When NbSi4W(100) (C2/m) (t_film = 16.0 Å) is calculated with GGA-PBEsol, the average nearest-neighbor distance is 2.584 Å, the height difference between the highest and lowest nuclei in the film is 14.38 Å and the closest atom–atom distance is 2.528 Å.

When wurtzite indium(III) nitride(11-20) (t_film = 9.0 Å) is calculated with GGA-PBE, the average nearest-neighbor distance is 2.139 Å, the height difference between the highest and lowest nuclei in the film is 7.246 Å and the closest atom–atom distance is 2.083 Å.

When the (001) surface of MnGaGe (P4/nmm) (17.6 Å film) is calculated with GGA-PBE, the average nearest-neighbor distance is 2.579 Å, the height difference between the highest and lowest nuclei in the film is 15.70 Å and the closest atom–atom distance is 2.513 Å.

When strontium(311) (Im-3m) (t_film = 8.0 Å) is calculated with GGA-PBEsol, the average nearest-neighbor distance is 3.961 Å, the height difference between the highest and lowest nuclei in the film is 7.081 Å and the closest atom–atom distance is 3.840 Å.